Calculated properties

Task: estimate the SevenNet-l3i5 (machine-learned potential) result for TiNb₂NiSi₄ [#6].
Answer: ΔEf -0.51 eV atom⁻¹

Q: What does r2SCAN give for WMoPt₂ [#65]?
A: The ΔEf is -0.23 eV atom⁻¹.

Task: estimate the PET-MAD-S 1.6 (machine-learned potential) result for Mg₂AgBr₅ [#63].
Answer: ΔEf -1.41 eV atom⁻¹

Q: What does mBEEF give for Pb₇In₃O₂ [#65] (remark: doubtful: it includes the strain energy of another functional's geometry)?
A: The ΔEf is -0.21 eV atom⁻¹.